Calculated properties

beta-quartz GeO2, under an applied pressure of 6 GPa by DFT-PBE (remark: doubtful) -> unit-cell edge length c 5.957 Å, average nearest-neighbor distance 1.732 Å, average nearest-neighbor distance at the 4-coordinate Ge site 1.732 Å
CdHgTe2 [P-4m2], +1% biaxial strain in the (100) plane by DFT-PBEsol -> unit-cell edge length c 6.555 Å, mass per unit volume 6.781 g cm⁻³, average nearest-neighbor distance 2.824 Å, shortest Te nearest-neighbour distance 2.820 Å, longest Te bond length in the first coordination shell 2.834 Å, out-of-plane strain ε_⊥ for the (100) orientation -0.970 %
MgO6Zn5 [No. 157], (10-10)-plane biaxial strain: -1% by DFT-PBE -> unit-cell edge length c 5.224 Å, mass per unit volume 5.074 g cm⁻³, average nearest-neighbor distance 1.989 Å, shortest O nearest-neighbour distance 1.979 Å, longest O bond length in the first coordination shell 2.008 Å, out-of-plane strain ε_⊥ for the (10-10) orientation 1.083 %
CuInTe2 [No. 166] by DFT-PBEsol (remark: doubtful) -> unit-cell edge length c 20.23 Å